Mg4HfTiSe8 [P222_1] by MACE-MPA-0+D3(BJ) (machine-learned potential) => formation energy -1.20 eV per atom